DFT results

Compound & Symmetry & System & Method & Remark & Result \\
\hline
KGeSb & P6$_{3}$mc & - & r2SCAN & - & calculated min. direct gap 0.568 eV \\
Sn$_{4}$GeSe$_{5}$ & R$\bar{3}$m & - & PBEsol & - & crystal density 6.185 g/cc; nearest-neighbor distance averaged over all atoms 2.923 Å; lattice parameter a 4.148 Å; c lattice constant 50.94 Å; average nearest-neighbor distance at the 6-coordinate Se site 2.937 Å \\
L21 NbFe$_{2}$Al & - & -1% equibiaxial strain in (110) & OFR2 & - & strain energy per atom 4.186 meV per atom; half-trace of the in-plane stress tensor (compression negative) -4.969 GPa \\
YFI$_{2}$ & P6$_{3}$/mmc & -1.5% equibiaxial strain in (11$\bar{2}$0) & HSE06+D3 & - & calculated bandgap energy 3.5 eV \\
magnesium cadmium copper oxide (MgCdCu$_{4}$O$_{6}$) & Pmm2 & - & SevenNet-l3i5 (machine-learned potential) & - & volume 11 A^3/atom \\
Hg$_{2}$GeSiBi$_{4}$ & I$\bar{4}$ & - & SCAN+rVV10 & - & density of states within about 0.2 eV of the Fermi energy 0.169 states/eV per atom \\
vanadium iron antimonide (VFeSb) & P6$_{3}$/mmc & +1.5% uniaxial strain parallel to [1$\bar{1}$00] & HISS & doubtful & spin polarization near the Fermi level 16.14 %; highest spin moment of any atom 2.526 μ_B \\
Sc-Co-In compound Sc$_{3}$CoIn$_{2}$ & P4/mmm & -1.2% equibiaxial strain in (110) & PET-OMat-S (machine-learned potential) & - & strain energy per atom 2.771 meV per atom; half-trace of the in-plane stress tensor (compression negative) -1.906 GPa \\
Ru-Ni compound RuNi$_{8}$ & I4/mmm & - & r2SCAN & without LO-TO splitting & highest-frequency Γ mode without LO–TO splitting 281 cm-1 \\
zirconium lead oxide (ZrPbO$_{4}$) & Cmmm & - & r2SCAN & - & harmonic mean of the directional hole effective masses 1.863 m_e \\
InSi$_{3}$C$_{3}$N & Pm & - & SCAN+rVV10 & doubtful & harmonic mean of the directional hole effective masses 0.616 m_e \\
Rb$_{2}$AsOF$_{5}$ & I4mm & - & MS-PBEl & - & formation energy per atom -2.3 eV/atom \\
TiHf$_{2}$CN$_{2}$ & I4mm & - & HSE06 & - & calculated bandgap energy 0.0 eV \\
calcium magnesium thallium chloride (CaMgTl$_{2}$Cl$_{6}$) & R$\bar{3}$ & - & LDA & doubtful: it includes the strain energy of another functional's geometry & formation energy per atom -1.8 eV/atom \\
titanium hafnium aluminum carbide (TiHf$_{4}$AlC$_{2}$) & P$\bar{6}$m2 & - & HSE06 & - & bulk modulus B 145 GPa \\
scandium gallium aluminum nitride (ScGaAl$_{2}$N$_{4}$) & P3m1 & at p = 3 GPa & WC & - & volume 12 A^3/atom \\
Ti-Nb-Sn compound Ti$_{2}$NbSn & P4/mmm & - & PBEsol & - & formation energy per atom -0.3 eV/atom \\
CaSnN2 & I-42d & - & PBEsol & doubtful: the cell is unstable against strain in DFT & stiffness matrix element C11 238.6 GPa; stiffness matrix element C12 69.01 GPa; stiffness matrix element C13 80.83 GPa; stiffness matrix element C33 68.29 GPa; stiffness matrix element C44 58.30 GPa \\
Zr3Ru & Immm & - & r2SCAN+D3(BJ)+SOC & - & volume 20 A^3/atom \\
CaIn2Te4 & Cccm & - & TASK & - & harmonic mean of the directional hole effective masses 0.491 m_e \\
Mg4Mn4SiGe3 & I4mm & - & PBEsol+DMFT & - & largest persistent d-electron local moment in the paramagnet 2.879 μ_B; instantaneous d-shell moment (maximum over sites) 3.198 μ_B \\
Ag$_{2}$HgGeSe$_{2}$Te$_{2}$ & Fmm2 & +3% axial strain along [100] at fixed cross-section & r2SCAN & doubtful: the gap is so narrow that the bands may be crossed or inverted & calculated bandgap energy 0.0 eV \\
Al$_{2}$PAs & Pmc2$_{1}$ & +0.5% uniaxial strain parallel to [100] & r2SCAN & - & minimum optical phonon frequency ω$_{min}$ at the Γ point (imaginary modes negative) 80.50 cm-1; mean κ$_{lat}$ (T = 300 K) 48.76 W m-1 K-1; average lattice thermal conductivity of the isotopically pure crystal at room temperature 48.76 W m-1 K-1 \\
Ag-In-Au compound AgIn$_{2}$Au & I4mm & - & PBEsol & - & crystal density 10.50 g/cc; nearest-neighbor distance averaged over all atoms 2.852 Å; lattice parameter a 3.264 Å; c lattice constant 15.87 Å; average nearest-neighbor distance at the 12-coordinate Au site 2.994 Å \\
SrMg2F6 & P-31m & - & r2SCAN+D3(BJ) & without LO-TO splitting & highest-frequency Γ mode without LO–TO splitting 479 cm-1 \\
lanthanum zirconium carbide (LaZrC) & Pmmn & - & rev-vdW-DF2 & doubtful: it includes the strain energy of another functional's geometry & formation energy per atom -0.4 eV/atom \\
magnesium silver tin sulfide (MgAg$_{2}$SnS$_{4}$) & P$\bar{4}$2m & -2% equibiaxial strain in (001) & PET-OMat-S (machine-learned potential) & without LO-TO splitting & highest-frequency Γ mode without LO–TO splitting 342 cm-1 \\
BaRh3B2 & P6/mmm & -2% biaxial strain in the (0001) plane & r2SCAN & - & lattice strain perpendicular to the (0001) planes 1.207 % \\
W$_{2}$SeS$_{2}$Te & P1 & - & HISS & doubtful: it includes the strain energy of another functional's geometry & mixing energy relative to W$_{2}$S$_{3}$Te and W$_{2}$Se$_{3}$Te in the Cm structure 4.814 meV per atom \\
Rb2Sb2STeSe2 & P1 & - & TASK & - & calculated bandgap energy 2.2 eV \\
CaB$_{2}$SiO$_{6}$ & R$\bar{3}$ & biaxially strained by +2% in the (11$\bar{2}$0) plane, cell otherwise fixed & RS-DDH & - & calculated min. direct gap 9.433 eV \\
Cd$_{2}$Zn$_{3}$S$_{4}$Se & R3m & - & r2SCAN & - & calculated min. direct gap 1.814 eV \\